DFT results

DD-r2SCAN gives Cr on Ga's site in zinc-blende GaAs in F-43m (net spin 2 μB at charge +1 and 3 μB at charge 0) (remark: may be a broken-symmetry spin state) a charge-state transition level (+/0) referenced to the VBM of 0.16 eV and a charge-state transition level (+/0) under the CBM of 1.19 eV. Measurements on GaAs (F-43m) find a defect level above the valence band of 0.5 eV (for Cr, hole trap, donor-like, Cr3+/Cr4+ level of isolated Cr on Ga site, approximate, photocapacitance and DLTS) and a defect level above the valence band of 0.4 eV (for Cr, donor, substitutional, absorption photoionization).
G0W0 from r2SCAN + r2SCAN+rVV10 relaxation energies gives the Si_{Se} defect in wurtzite cadmium selenide (remark: spin-orbit coupling matters here, and is left out; a charge may not be stable; not converged with the cell's size; not checked against measurements) a charge-state transition level (3+/2+) referenced to the VBM of 0.37 eV.
hybrid DFT (HSE06) gives the Ru_{i} defect in cubic boron arsenide in F-43m (remark: a lower state may be missing; less sure for a partly filled d or f shell; this method missed its lab check) a charge-state transition level (+/0) referenced to the VBM of 0.43 eV, a charge-state transition level (+/0) under the CBM of 1.40 eV, a charge-state transition level (0/-) referenced to the VBM of 1.69 eV and a charge-state transition level (0/-) under the CBM of 0.13 eV.
hybrid DFT (HSE06) gives Li on Zn's site next to a vacancy of In in InGaZnO4 in P2/m (with its cations ordered, on the In site with 6 O neighbours at a mean 2.19 Å, net spin 3 μB at charge +1 and 2 μB at charge 0) (remark: the same atoms are lower as another defect) a charge-state transition level (+/0) referenced to the VBM of 0.38 eV and a charge-state transition level (+/0) under the CBM of 2.64 eV.
hybrid DFT (HSE06) predicts that interstitial O in amorphous Ga-Zn oxide (Ga:Zn = 1:5) (at a site where it rests at charge 0 as a peroxide ion, with O bonded to Ga at 1.94 Å, Zn at 2.05 Å, Zn at 2.23 Å, and O bonded to Zn at 1.97 Å, Zn at 2.14 Å) (remark: a learned potential made the glass; not checked against measurements, and a related check on crystals missed; one site in one model) has a charge-state transition level (0/2-) referenced to the VBM of 1.39 eV.
hybrid DFT (HSE06) predicts that the As_{Si} defect in zirconium silicate in I41/amd (remark: the host's gap may be too narrow; this method missed its lab check) has a charge-state transition level (+/-) referenced to the VBM of 4.38 eV and a charge-state transition level (+/-) under the CBM of 2.07 eV.
dielectric-dependent range-separated hybrid r2SCAN predicts that Bi-substitutional Cl in freestanding ML BiOCl (remark: the same atoms are lower as another defect; one charge is never the lowest in HSE06 (negative U); such values missed their lab check) has a charge-state transition level (-/2-) referenced to the VBM of 1.74 eV, a charge-state transition level (-/2-) under the CBM of 3.19 eV and a position of the -1/-2 defect transition level relative to E_vac of -7.07 eV.
DD-RSH-CAM predicts that the Sc_{La} defect in A-type lanthana (remark: less sure for a partly filled d or f shell; r2SCAN misplaces the host's 4f levels; the carriers may be the host's own; a charge may not be stable; the host's gap may be too wide) has a charge-state transition level (2+/0) referenced to the VBM of 1.78 eV and a charge-state transition level (2+/0) under the CBM of 4.50 eV.
r2SCAN+rVV10 with HSE06 band edges + a hydrogenic model with r2SCAN's band mass predicts that the S_{P} defect in zinc-blende indium phosphide (remark: this method missed its lab check) has a charge-state transition level (+/0) referenced to the VBM of 1.41 eV and a charge-state transition level (+/0) under the CBM of 0.01 eV. In the lab, InP (F-43m) shows a defect level below the conduction band of 7 meV (for S, donor).
DD-RSH-CAM predicts that Co on Y's site in YAl3N4 in Cm (an ordered alloy) (remark: less sure for a partly filled d or f shell; this method missed its lab check) has a charge-state transition level (+/0) referenced to the VBM of 0.77 eV, a charge-state transition level (+/0) under the CBM of 3.50 eV, a charge-state transition level (0/-) referenced to the VBM of 2.20 eV and a charge-state transition level (0/-) under the CBM of 2.07 eV.
r2SCAN with HSE06 band edges + a polaron self-interaction correction gives the Na_{Ti} defect in tausonite (STO) (remark: a charge may not be stable; the host's gap is unsure; the carriers probably lie mostly on the host's atoms) a charge-state transition level (-/2-) referenced to the VBM of 0.38 eV, a charge-state transition level (-/2-) under the CBM of 2.95 eV, a charge-state transition level (2-/3-) referenced to the VBM of 0.46 eV and a charge-state transition level (2-/3-) under the CBM of 2.88 eV.
DD-r2SCAN gives the Co_{Hf} defect in ordered Hf0.5Zr0.5O2 in Pc (total magnetization (μB): 2 for q = +1, 3 for q = 0, metastable minimum for q = 0) (remark: the same atoms are lower as another defect) a charge-state transition level (+/0) referenced to the VBM of 1.30 eV and a charge-state transition level (+/0) under the CBM of 5.03 eV.